reactant complex of the gas-phase abstraction Ru(PhEt)(chd) + OH → Ru(cyclo[C(CH2CH2)CHCHCHCHCH])(chd) + H2O, doublet; PhEt: ethylbenzene, chd: 1,3-cyclohexadiene by PBE0-D3(BJ)//ωB97X-D3(BJ) (remark: not checked against measurements) → H(298 K) − ΣH(free reactants, 298 K) -124.6 kJ mol⁻¹
the product complex of the gas-phase ligand exchange MoO2I2 + Al(CH3)3 → MoO2(CH3)I + Al(CH3)2I, singlet by r2SCAN-D4//ωB97X-D3(BJ) (remark: not checked against measurements) → H(298 K) − ΣH(free reactants, 298 K) -111.9 kJ mol⁻¹
the reactant complex of the gas-phase abstraction RuF5 + H → RuF4 + HF, quintet by PBE0-D3(BJ)//ωB97X-D3(BJ) (ωB97X-V for some structures) (remark: not checked against measurements) → H(298 K) − ΣH(free reactants, 298 K) -35.9 kJ mol⁻¹
the reactant complex of the gas-phase abstraction IrH(CO)4 + H → Ir(CO)4 + H2, doublet by PBE0-D3(BJ)//ωB97X-D3(BJ) (remark: not checked against measurements; strong spin-orbit coupling is left out) → H(298 K) − ΣH(free reactants, 298 K) 0.0 kJ mol⁻¹
intermediate of the gas-phase reaction MoOCl4 + Si(OSiH3)3 → MoCl4 + Si(O)(OSiH3)3, doublet, with both the old and the new bonds; second reactant: a molecular model of an E′ centre, which is a threefold Si with an unpaired electron; surface modeled: silica by PBE0-D3(BJ)//ωB97X-D3(BJ) (remark: not checked against measurements) → H(298 K) − ΣH(free reactants, 298 K) -341.0 kJ mol⁻¹
reactant complex (RC) of the protolysis MoOCl4(g) + H2O2(g) → MoO(OOH)Cl3(g) + HCl(g), spin-zero state by PW6B95-D3(BJ)//ωB97X-D3(BJ) (remark: not checked against measurements) → H(298 K) − ΣH(free reactants, 298 K) -50.9 kJ mol⁻¹
the reactant complex of the gas-phase abstraction SiH(CH3)3 + O → SiH(CH2)(CH3)2 + OH, triplet by r2SCAN-D4//ωB97X-D3(BJ) (remark: not checked against measurements) → H(298 K) − ΣH(free reactants, 298 K) -14.9 kJ mol⁻¹
intermediate of the gas-phase reaction HN(CH3)2 + Si(OH)(OSiH3)3 → H2O + Si(OSiH3)3(N(CH3)2), singlet, whose only reacting bonds are the old H-N and the new Si-N; second reactant: a molecular model of a lone silanol; surface modeled: silica by PW6B95-D3(BJ)//ωB97X-D3(BJ) (remark: not checked against measurements) → H(298 K) − ΣH(free reactants, 298 K) 83.6 kJ mol⁻¹
initial adduct of Al(CH3)3 with SiH(OSiH3)3 in their gas-phase reaction to form Al(Si(OSiH3)3)(CH3)2 and CH4, singlet; second reactant: a molecular model of a hydride; surface modeled: silica by PW6B95-D3(BJ)//ωB97X-D3(BJ) (remark: not checked against measurements) → H(298 K) − ΣH(free reactants, 298 K) -60.8 kJ mol⁻¹
reactant complex of the gas-phase reaction C6H5NH2 + Si(OH)3(Si(OH)3) → SiH(OH)3 + Si(OH)3(NHC6H5), singlet; second reactant: a molecular model of an oxygen vacancy, which is an Si-Si bond; surface modeled: silica by PW6B95-D3(BJ)//ωB97X-D3(BJ) (remark: not checked against measurements) → H(298 K) − ΣH(free reactants, 298 K) -43.8 kJ mol⁻¹
reactant complex of the gas-phase ligand exchange RhCl(CO)2 + Al(N(CH3)2)3 → Rh(N(CH3)2)(CO)2 + Al(N(CH3)2)2Cl, spin-zero state by ωB97M-V//ωB97X-D3(BJ) (remark: not checked against measurements) → H(298 K) − ΣH(free reactants, 298 K) -159.8 kJ mol⁻¹
RuCl2(CO)2···HCl precursor complex on the gas-phase oxidative-addition pathway to RuHCl3(CO)2, spin-zero state by r2SCAN-D4//ωB97X-D3(BJ) (remark: not checked against measurements) → H(298 K) − ΣH(free reactants, 298 K) -56.5 kJ mol⁻¹